r²SCAN+SOC predicts that Ti2Fe [I4/mmm] has an electronic density of states near the Fermi level (within about 0.2 eV) of 1.063 states/eV per atom.
r²SCAN+rVV10 gives HfMoO4(100) [Cmmm] (6.7-Å-thick slab) an electronic density of states near the Fermi level (within about 0.2 eV) of 0.259 states/eV per atom, a spin polarization around the Fermi energy of 100 % and a largest local spin magnetic moment μ_spin of 1.163 μB.
DFT-LDA predicts that Zr6GeBi2(10-10) [P-62m] (19.8-Å-thick slab) has an electronic density of states near the Fermi level (within about 0.2 eV) of 0.687 states/eV per atom.
WC gives CaLaS2(110) [P4/mmm] (17.2-Å-thick slab) an electronic density of states near the Fermi level (within about 0.2 eV) of 0.329 states/eV per atom.
HISS predicts that Mg2YGa4(001) [C2/c] (8.7-Å-thick slab) has an electronic density of states near the Fermi level (within about 0.2 eV) of 0.447 states/eV per atom.
HSE predicts that Pd3Au4(010) [Immm] (3.9-Å-thick slab) has an electronic density of states near the Fermi level (within about 0.2 eV) of 0.426 states/eV per atom.
v2-sregTM predicts that a (100) film of TiPt5 (about 10 Å thick) has an electronic density of states near the Fermi level (within about 0.2 eV) of 0.770 states/eV per atom.
GGA-PBEsol predicts that Zr4AuIn3(110) [P4/mmm] (8.8-Å-thick slab) has an electronic density of states near the Fermi level (within about 0.2 eV) of 0.972 states/eV per atom.
BEEF-vdW predicts that the (10-10) surface of Mg3La3PdIn2 [P-62m] (6.6 Å film) (remark: doubtful) has an electronic density of states near the Fermi level (within about 0.2 eV) of 1.465 states/eV per atom.
GGA-PBEsol predicts that MgV2Se4 [C2/m] has an electronic density of states near the Fermi level (within about 0.2 eV) of 0.505 states/eV per atom.
HSE predicts that Ba4Mg5Y(110) [P4/mmm] (8.7-Å-thick slab) has an electronic density of states near the Fermi level (within about 0.2 eV) of 0.982 states/eV per atom.
r²SCAN predicts that WRuO4(100) [Cmmm] (10.2-Å-thick slab) has an electronic density of states near the Fermi level (within about 0.2 eV) of 0.585 states/eV per atom.